compound	space group	theory	result
tellurium tetrabromide (TeBr4)	C2/c	r2SCAN+rVV10	distance to the next valence band 0.11 eV
Al2Zn4Hf3	C2/m	DFT-r2SCAN	mean interband ε2 from 800 to 2500 nm 24
Zr5SbP2	I4/mcm	DFT-r2SCAN	unscreened plasma energy of free electrons 2.30 eV; least unscreened plasma energy over polarisations 2.11 eV; lowest plasmon 18.12 eV; plasmonic quality −ε1/ε2 at 633 nm 0.08; sunlight absorbed by an opaque piece 45 %; daylight through a 10 nm film 29 %
Al2Ir3La5	I2_13	DFT-r2SCAN	log moment slope with log volume 1.92; hydrostatic bulk modulus 74.1 GPa